Calculated properties

formula, symmetry, case, theory, result
SnTi2O6, C2, +0.5% biaxial strain in the (001) plane, PBEsol, longest Ti bond length in the first coordination shell 1.815 Å; relative change in the (001) interplanar spacing 0.092 %
CaSrTi2O6, Amm2, -, r2SCAN, longest Ti bond length in the first coordination shell 2.046 Å
orthorhombic Si4TaTi, "F222, no. 22", external pressure of 8 GPa, PBE, longest Ti bond length in the first coordination shell 3.183 Å; (V − V0)/V0 -4.430 %
monoclinic MoTi, "C2/m, no. 12", +0.75% strain applied along the [001] axis, LDA, longest Ti bond length in the first coordination shell 3.343 Å; average transverse strain -0.222 %